Task: estimate the PBE result for CoNiGeSi (Pmm2).
Answer: lattice constant a 3.077 Å, lattice constant b 3.308 Å, lattice constant c 4.816 Å, density 7.397 g/cm³, mean distance to the nearest neighbour 2.367 Å and shortest distance between two atoms 2.349 Å

Task: estimate the PBEsol result for a Co substitutional on Pt (site 2 of 2) in orthorhombic PdPt3Si4 (Amm2) (Co doping level: 8.33%).
Answer: lattice constant a 3.365 Å, lattice constant b 6.763 Å, lattice constant c 9.866 Å, mean distance from the doped site to its 6 nearest neighbours 2.382 Å and change in volume per atom -1.537 %

Task: estimate the PBEsol result for a Sn substitutional on Al in tetragonal Ga2AlN3 (I-4m2) (1 of 5 replaced).
Answer: lattice constant a 3.193 Å, lattice constant c 13.49 Å, mean distance from the doped site to its 4 nearest neighbours 2.097 Å and change in volume per atom 3.564 %

Task: estimate the PBEsol result for PdTe2 (Pa-3).
Answer: lattice constant a 6.576 Å, density 8.446 g/cm³, mean distance to the nearest neighbour 2.716 Å and shortest distance between two atoms 2.716 Å
Experimentally, PdTe2 (Cd(OH)2 (C6) type, P-3m1) has a density of 8.3 g/cm³ (single crystal, X-ray density).